## MgxCu1−xWO4 (x = 0.375) (space group P2/c, #13), substitutionally disordered alloy
r2SCAN results
remark: The cell didn't keep the structure that is given, since it was strained by 5%, so its values are those of a distorted form
mixing energy: 7.5 meV/atom
mixing enthalpy interaction parameter: 0.193 eV per shared site
net spin magnetic moment per atom: 0.00 μB/atom
density ρ: 7.48 g cm⁻³
(V − V_Vegard)/V_Vegard: -0.5 %